First-principles data

We ran HSE06 on TaMnSe₅ (P2₁/m, No. 11) (FM) and found that its calculated electronic band gap is 0.00 eV.
We ran r2SCAN+D3(BJ) on Zr₂PtS₆ (P3̄1m, No. 162) ((0001) biaxial strain, ε = +1%) and found that its calculated electronic band gap is 1.42 eV.
We ran PBEsol on ZnY₂SiN₄ (I4̄2m, No. 121) (keeping the ZnY₂GeN₄ lattice) and found that its mean nearest-neighbor separation is 1.965 Å and its average of the 4 shortest interatomic distances from the Si site is 1.802 Å.
When Y₅AgSe₈ (I4̄, No. 82) is calculated with vdW-DF2 (remark: doubtful: it includes the strain energy of another functional's geometry), the ΔEf is -1.68 eV atom⁻¹.
We ran r2SCAN+D3(BJ) on CdAl₂SnO₆ (P3̄m1, No. 164) ((0001) biaxial strain, ε = +1%) and found that its mean atomic volume is 11.4 Å³ per atom.
When Ta₂WVTe₈ (P3m1, No. 156) ((0001) biaxial strain, ε = +1.6%) is calculated with HSE06 (remark: doubtful: the k-mesh, or the interpolation on it, may be too coarse), the magnetization M is 0.18 Bohr magnetons per atom.
When YGe₂ (I4₁/amd, No. 141) ((001)-plane biaxial strain: +2%, cell clamped out of plane) is calculated with r²SCAN, the mean nearest-neighbor separation is 2.743 Å, the minimum first-shell coordination distance d_min of Ge is 2.545 Å and the longest Ge–X distance (X = first-shell neighbor) is 2.578 Å.
We ran EAM (force field) on Mg₅Ni₆Al (Immm, No. 71) and found that its mean atomic volume is 16.7 Å³ per atom.